a 6-atom Al cluster on bare rutile TiO2(110), lowest flat-lying form by r2SCAN+rVV10 (remark: depends on the slab's thickness; the flat form isn't level) => minimum Al-Al interatomic distance in the cluster 2.56 angstrom, d_min(O_surf) 1.79 angstrom, sum of the Hirshfeld spin moments of the cluster atoms 0.4 μ_B, adhesion energy relative to the free cluster frozen in its supported geometry (positive = bound) 11.49 eV